## orthorhombic BaSrGa4S4Se4 (C222, No. 21), under 4 GPa pressure
r²SCAN results
remark: without LO-TO splitting
highest-frequency Γ mode without LO–TO splitting: 397 1/cm

## cubic MgZrFe4 (F-43m, No. 216)
r²SCAN results
remark: without LO-TO splitting
highest-frequency Γ mode without LO–TO splitting: 304 1/cm

## V4N3 (I4/mmm), on the lattice of Nb4N3
PBEsol+DMFT results
maximum long-time d-shell magnetic moment in the paramagnetic phase: 1.049 Bohr magnetons
largest instantaneous d-shell moment m_inst: 2.041 Bohr magnetons
quasi-particle mass in units of the bare band mass: 2.171

## monoclinic Sr6SeSTe4 (C2/m, No. 12)
rMS-RPBEl results
directional harmonic mean hole mass ⟨1/m_h*⟩⁻¹: 0.441 m_0